Hg2ZnS3 (Cmc21) by HSE06 -> lattice constant a 12.19 Å, lattice constant b 7.044 Å, lattice constant c 6.638 Å, density 6.559 g/cm³, mean distance to the nearest neighbour 2.421 Å, shortest distance between two atoms 2.351 Å
BaZrAs2O8 (#147), germanium substituting for arsenic (GeAs), 1 in 6 by r2SCAN -> lattice constant a 5.367 Å, lattice constant c 7.578 Å, mean distance from the doped site to its 4 nearest neighbours 1.745 Å, change in volume per atom 0.482 %
hexagonal zirconium monoxide, magnesium substituting for zirconium (MgZr) (6-fold site), 1 in 18 by r2SCAN -> lattice constant a 5.300 Å, lattice constant c 3.150 Å, mean distance from the doped site to its 6 nearest neighbours 2.210 Å, change in volume per atom -0.745 %
Li2Tl (#63), silver substituting for thallium (AgTl), 1 in 12 by r2SCAN -> lattice constant a 4.674 Å, lattice constant b 10.14 Å, lattice constant c 4.740 Å, mean distance from the doped site to its 14 nearest neighbours 3.071 Å, change in volume per atom -1.146 %
Zr2Ni3 (Cmce) by r2SCAN -> lattice constant a 4.943 Å, lattice constant b 8.545 Å, lattice constant c 7.188 Å, density 7.843 g/cm³, mean distance to the nearest neighbour 2.457 Å, mean distance from Zr to its 15 nearest neighbours 2.975 Å [expt.: Zr2Ni3 (amorphous): density 7.81 g/cm³]
chalcopyrite cadmium silicon arsenide, manganese substituting for silicon (MnSi), 25% Mn by r2SCAN -> lattice constant a 5.891 Å, lattice constant c 11.18 Å, mean distance from the doped site to its 4 nearest neighbours 2.420 Å, change in volume per atom 1.265 %
Al5As4Sb (#8), sulfur substituting for arsenic (SAs) (site 2 of 2), 1 in 12 by r2SCAN -> lattice constant a 7.065 Å, lattice constant b 20.32 Å, lattice constant c 4.078 Å, mean distance from the doped site to its 4 nearest neighbours 2.475 Å, change in volume per atom -1.035 %
Hf2Ta3V2C7 (#160) by r2SCAN -> lattice constant a 3.149 Å, lattice constant c 53.16 Å
Sc3GaO (#194) by r2SCAN -> lattice constant a 6.126 Å, lattice constant c 5.100 Å, density 4.420 g/cm³, mean distance to the nearest neighbour 2.371 Å, shortest distance between two atoms 2.198 Å
CaRhSi (P4/nmm), Ni substituting for Si, 1 in 8 by r2SCAN -> lattice constant a 4.130 Å, lattice constant c 6.899 Å, mean distance from the doped site to its 4 nearest neighbours 2.586 Å, change in volume per atom 0.400 %
Y3Sc4N7 (R-3m) by r2SCAN -> lattice constant a 3.306 Å, lattice constant c 56.66 Å
cobalt(III) chloride (#12), tin substituting for cobalt (SnCo), 1 in 8 by r2SCAN+rVV10 (remark: doubtful: the cells may be in different spin or electronic states, so their differences needn't come from the stated change) -> lattice constant a 6.006 Å, lattice constant b 10.59 Å, lattice constant c 6.050 Å, mean distance from the doped site to its 6 nearest neighbours 2.445 Å, change in volume per atom 14.55 %
pentavanadium octasulfide (#12), lanthanum substituting for vanadium (La_V) (site 3 of 3), 1 in 10 by r2SCAN -> lattice constant a 10.91 Å, lattice constant b 7.128 Å, lattice constant c 8.082 Å, mean distance from the doped site to its 6 nearest neighbours 2.831 Å, change in volume per atom 8.441 %
Sr2In (#157), magnesium substituting for indium (MgIn) (6-fold site), 1 in 9 by r2SCAN -> lattice constant a 9.389 Å, lattice constant c 4.827 Å, mean distance from the doped site to its 6 nearest neighbours 3.484 Å, change in volume per atom 1.258 %
Mo3VS6Se2 (#8) by r2SCAN+D3(BJ) -> lattice constant a 25.21 Å, lattice constant b 3.204 Å, lattice constant c 5.557 Å
Ti2WSi2 (#127) by r2SCAN -> lattice constant a 6.511 Å, lattice constant c 3.459 Å, density 7.604 g/cm³, mean distance to the nearest neighbour 2.466 Å, shortest distance between two atoms 2.365 Å